Simulation summary

Q: What does HISS give for an O vacancy with added 2 F near the interface of amorphous SiO2 on amorphous InGaZnO4 (6.4 Å into the amorphous InGaZnO4 from interface 1) (remark: one site in one model; not checked against measurements)?
A: The passivation energy gain relative to 2 free F atoms (positive = bound), for charge 0 both with and without the added atoms is 9.82 eV and the energy required to remove 2 F as free atoms, with E<sub>F</sub> at the CBM of amorphous InGaZnO<sub>4</sub> is 9.82 eV.